{"formula": "interstitial Fe atom in amorphous hydrogenated silicon nitride, a-SiN:H, containing 20 at.% H", "case": "charge 0 e, most stable site in each amorphous cell, cell-averaged", "xc": "r²SCAN", "remark": "this method missed its lab check; the glass is a bond-switching model; the guest binds to a flaw of the glass in some cells", "separation of the iron atom from its closest neighbor [Å]": 1.77}
{"formula": "monoclinic HfO2", "sg": "P21/c", "case": "Nb on Hf's site next to Sc on Hf's site, charge +1, spin 1/2, about C1 symmetry, nucleus: Hf with 7 O at 2.05 to 2.23 Å, 2.23 Å from the atom with the most spin", "xc": "HSE06", "remark": "the isotropic part lacks core polarization", "principal component of A(¹⁷⁷Hf) with the smallest absolute value [MHz]": -14.8, "¹⁷⁷Hf A-tensor eigenvalue of intermediate magnitude [MHz]": -15.6, "¹⁷⁷Hf principal hyperfine coupling constant (largest in magnitude) [MHz]": -17.0}
{"formula": "amorphous indium-gallium oxide (2:1 In:Ga)", "case": "H atom (neighbours Ga at 1.90 Å (which has 4 O), In at 1.95 Å (4 O), In at 2.43 Å (5 O); nearest O at 2.47 and 2.51 Å) at an O vacancy holding one H (charge +1; as H on metal; the missing O was bonded to 2 In and 1 Ga; nearest metals Ga at 2.0 Å, In at 2.1 Å, In at 2.2 Å, In at 3.4 Å and In at 3.6 Å)", "xc": "HSE06 on r²SCAN geometries", "remark": "such values missed their lab check, which had only other elements; a learned potential made the glass; includes a lasting rearrangement of the glass", "²H quadrupole coupling C_Q (eQV_zz/h) [MHz]": 0.030, "electric field gradient asymmetry parameter": 0.85}
{"formula": "β-Ga2O3", "sg": "C2/m", "case": "Ca on Ga's site, charge 0, spin 1/2, on the Ga site with 6 O at a mean 2.00 Å, about C1 symmetry, nucleus: Ga with 4 O at 1.81 to 1.91 Å, 1.91 Å from the atom with the most spin", "xc": "DD-PBE0 on HSE06 geometries", "⁶⁹Ga nuclear quadrupole coupling eQV_zz/h [MHz]": 37.5, "net spin within the atom's Voronoi cell [electrons]": -0.005}
{"formula": "Pd(111) (clean surface)", "case": "surface Pd atom (bonded to 9 Pd, and to O of the adsorbate; level with the adsorbate-free surface's top heavy atom) beside intact adsorbed acetylacetone (enol), coverage = 0.95/nm2", "xc": "r²SCAN+rVV10", "shortest Pd–Pd bond length [Å]": 2.71, "maximum Pd–Pd bond length [Å]": 2.85, "substrate–adsorbate bond distance d(Pd–O) [Å]": 2.16}
{"formula": "c-indium(III) oxide", "case": "pair made of O-site N and In-site Zn, net charge +1, electron spin 1/2, host In site with 6 bonds to O averaging 2.19 Å, symmetry close to C1", "xc": "r²SCAN on HSE06 geometries", "integrated spin density summed over all In sites [electrons]": 0.00, "integrated spin density summed over all N sites [electrons]": 0.66, "integrated spin density summed over all O sites [electrons]": 0.32, "integrated spin density summed over all Zn sites [electrons]": 0.02}
{"formula": "Si (silicon)", "case": "pair made of substitutional Au and substitutional Se, spin-polarized, total moment 2 μB at charge state +1 and 1 μB at charge state 0", "xc": "HSE06", "remark": "the spin is unsure; such energies were too low in their lab check", "E_em for electron capture at q = +1 (vertical, if radiative) [eV]": 0.48, "vertical absorption energy for exciting an electron from the defect at charge 0 to the conduction band [eV]": 0.80, "vertical photoluminescence energy for hole capture at charge 0 [eV]": 0.34, "Franck-Condon photoionization energy for hole release from charge +1 [eV]": 0.66}
{"formula": "shorted capacitor of polar (Pca21) Hf0.5Zr0.5O2 (001) on Ti-ended TiN(111) and under Ta(110)", "case": "8 cation planes thick, ordered alloy, rock-salt TiN and bcc Ta strained to fit the film, abrupt single-domain model, polarization counted from cubic fluorite", "xc": "TASK on r²SCAN+rVV10 geometries", "remark": "not checked against measurements; such voltages were far off in lab checks, mostly with the wrong sign", "built-in potential at zero displacement field (top minus bottom electron barrier) [V]": 0.75}
{"formula": "free-standing (100) slab of tetragonal (P42/nmc) Hf0.5Zr0.5O2 with 8 cation layers", "case": "planes indexed in a 3.6 × 3.6 × 5.2 Å lattice, alternating hafnium and zirconium planes, oxygen adatoms bound as peroxide at 3 per 37 Å² on each face", "xc": "r²SCAN+rVV10", "remark": "not checked against measurements; it may have no barrier to the lower form; only metastable", "d_7,8 (cation layers numbered from the higher-E_vac surface) [Å]": 1.739}
{"formula": "wurtzite AlN", "sg": "P63mc", "case": "vacancy of N next to interstitial H, charge -2, Cs symmetry", "xc": "PBEsol at r²SCAN's lattice", "⟨d(H–Al)⟩ over 2 Al neighbors of the defect H [Å]": 1.643}
{"formula": "AlPt", "sg": "P213", "case": "unsupported (100) film with a thickness of 0.73 nm, made, 6 atomic layers, Al/Pt termination on both surfaces, each cut 0.92 Å above the next Al/Pt layer, ordered N adlayer on the top surface at 4.2 atoms/nm², T = 300 K, transport along the higher-conductance in-plane <100> direction", "xc": "PBEsol on rescaled r²SCAN geometries", "remark": "not checked against measurements", "ballistic Landauer conductance per unit width at μ − E_F = -0.2 eV [G₀/nm]": 3.21, "ballistic Landauer conductance per unit width at μ − E_F = -0.1 eV [G₀/nm]": 3.08, "ballistic Landauer conductance per unit width at μ − E_F = +0.1 eV [G₀/nm]": 3.71, "ballistic Landauer conductance per unit width at μ − E_F = +0.2 eV [G₀/nm]": 2.91}
{"formula": "HfO2 (monoclinic, (001) orientation) on SiO2 (amorphous)", "case": "O atom (bonded to 2 Si at 1.63 to 1.66 Å with an angle of 118°; 5.2 Å from the defect's centre; 1.2 Å into the amorphous SiO2 from the interface) at an O vacancy (charge 0; 2.5 Å into the monoclinic HfO2 from the interface) in a stack", "xc": "PBEsol ΔSCF on HSE06 geometries", "remark": "atoms' shifts narrowly missed their lab check; one small model of the interface; includes this model's interface dipole", "O 1s XPS chemical shift from the mean line inside the monoclinic HfO2 layer of the defect-free stack [eV]": 1.19, "O 1s binding energy shift due to initial-state effects, taking as reference the mean line inside the defect-free monoclinic HfO2 layer [eV]": -0.02, "final-state binding-energy shift ΔE_final of O 1s w.r.t. the interior average of pristine monoclinic-phase HfO2 [eV]": 1.21}
{"formula": "bare TiO2(110) in the rutile structure", "case": "ordered monolayer of the carboxylic acid C7HF5O2 (R-COOH → RCOO* + H*, R = pentafluorophenyl, H* on a surface anion)", "xc": "rev-vdW-DF2", "remark": "this kind of calculation missed its lab check; sensitive to the slab's thickness", "packing density with the lowest energy per molecule among 2.09, 2.61 and 3.49 [molecules/nm²]": 2.09}
{"formula": "pristine (-111) facet of m-ZrO2", "case": "one impact of a neutral 25 eV Ar atom, normal incidence, aimed 0.1 Å from the highest Zr atom, on a line passing 1.71 Å from O at the top and 0.10 Å from Zr 0.9 Å below the top, slab at 0 K", "xc": "r²SCAN", "remark": "not checked against measurements; one trajectory, not a mean; too near zero to tell its sign", "energy of the relaxed post-impact slab and all outgoing species at rest, relative to the initial slab plus the isolated projectile [eV]": 0.02}
{"formula": "AlCTa2", "sg": "P63/mmc", "case": "N_{i} diffusion, highest-energy transition state of (001) in-plane migration, N with 2 Al and 1 Ta neighbors", "xc": "r²SCAN", "remark": "rough, from a coarse k-mesh", "defect relaxation volume [Å3]": 4.3}
{"formula": "interstitial H in amorphous In-Ta oxide (In:Ta = 5:1)", "xc": "HSE06", "remark": "a learned potential made the glass; not checked against measurements; in r2SCAN it would probably ionise first at most sites", "σ of the lowest single-hop E_m over sites (H transfer from metal to metal, charge -1) [eV]": 0.28}